Computed values

We ran r2SCAN+rVV10 on Mg2In2SeS4 in P-3m1 (at 300 K) and found that its a-axis lattice thermal conductivity of a single 100 nm grain is 6.0 W/m-K, its lattice thermal conductivity along the b axis within a single 100 nm grain is 6.0 W/m-K and its c-axis lattice thermal conductivity of a single 100 nm grain is 0.76 W/m-K.
When CuFeAsO6 in C2/c (at 300 K) is calculated with r2SCAN+U, the Λ_median of heat-carrying phonons is 38 nm, the median phonon group velocity (heat-carrying modes) is 3.7 km s⁻¹ and the median τ of heat-carrying phonons is 10 ps.